DFT (r2SCAN) gives W5Ge3 (I4/mcm) a shear modulus of 97 GPa and a Young's modulus of 259 GPa.